Computed values

- orthorhombic LaMn₅P₃ (space group Cmcm): r²SCAN bulk resistivity times mean free path along the axis where the product is largest 66.9 ×10⁻¹⁶ Ω m²
- tetragonal CuLa₂Sb₄ (space group P-4m2): r2SCAN+rVV10 electric field gradient Vzz at La -2.41 ×10²¹ V/m², asymmetry parameter of the electric field gradient at La 0.59, modulus of the lanthanum nuclear quadrupole coupling e²Qq/h 12.0 MHz, highest La NQR frequency 2.48 MHz, electric field gradient Vzz at Cu 0.79 ×10²¹ V/m², asymmetry parameter of the electric field gradient at Cu 0.00
- monoclinic FLuO₁₀Rb₂Si₄ (space group P2₁/m): r²SCAN effective mass of electrons 0.50 m_0
- cubic Al₇Zn (space group Fm-3m): r²SCAN DOS at EF 0.28 per eV per atom
- rhombohedral N₅O₃Sc₈ (space group R-3m): r²SCAN real part of the dielectric function at 633 nm -2.1, ε2 at 633 nm 1.0
- triclinic Cl₃HgTi (space group P-1): r2SCAN+U+rVV10 shifted to the HSE06 gap refractive index n (λ → ∞) 2.11, electronic dielectric constant 4.45, optical constant n at 589 nm 2.20, static electronic birefringence 0.180, birefringence at 589 nm 0.284, direct optical absorption onset E_onset at 1 μm⁻¹ 1.44 eV
- rhombohedral Co₃Mg₂Si (space group R-3m): r²SCAN largest sphere-integrated spin magnetisation 1.58 μ_B
- orthorhombic B₄Mo₂NbW (space group Amm2): r²SCAN 4d orbital population per Nb atom (occupied states) 4.1, occupied Nb 4d band centre relative to EF -3.77 eV, 5d orbital population per W atom (occupied states) 4.8, occupied W 5d band centre relative to EF -3.99 eV, 4d orbital population per Mo atom (occupied states) 5.1, occupied Mo 4d band centre relative to EF -3.73 eV
- cubic AgNp₃O₁₂Tl₄ (space group Im-3m): r²SCAN enthalpy of formation -2.11 eV/atom
- trigonal MoSe₂Te₂W (space group P3m1): r2SCAN+rVV10 VB1–VB2 splitting 0.10 eV
- tetragonal Ir₂ScSi₂ (space group I4/mmm): r²SCAN average volume per atom 15.6 Å3/atom
- monoclinic Cu₂GeSTe₃Zn (space group Cm): r2SCAN+rVV10 interband ε2 at 0.5 eV 2.8, interband ε2 at 0.75 eV 4.4, interband ε2 at 1 eV 6.5, interband ε2 at 1.25 eV 7.9, interband ε2 at 1.5 eV 7.6, interband ε2 at 2 eV 4.7
- trigonal Fe₄NbW (space group P-3m1): r²SCAN N_4d(EF) of Nb in states/(eV·Nb atom) 1.59, N_5d(EF) of W in states/(eV·W atom) 0.64, N_3d(EF) of Fe in states/(eV·Fe atom) 0.54
- orthorhombic C₂H₆AlCl₃Te (space group Pbcm): r2SCAN+rVV10 conduction-band density-of-states effective mass 1.6 m_0, NC (300 K) 5.2e+19 cm^-3, energy distance from the lowest conduction band to the next 0.00 eV, effective mass of holes 2.8 m_0, hole DOS mass mdh 5.5 m_0, valence band effective density of states Nv at 300 K 3.3e+20 cm^-3
- orthorhombic Ga₅MgRh₂ (space group Immm): r²SCAN enthalpy of formation -0.41 eV/atom
- Ca2MnCrN4 (space group Pmmn): r²SCAN (remark: elastically unstable) C11 201 GPa, C12 54.3 GPa, C13 55.0 GPa, C22 220 GPa, C23 96.7 GPa, C33 207 GPa